WOF3, sheet | HSE03 | E_vac − E_F 5.4 eV